Calculated properties

At the PET-OMat-S (machine-learned potential) level, Ru3Pt5(110) surface (P4/mmm) (5.8 Å slab) shows a surface energy of 2.35 J/m2.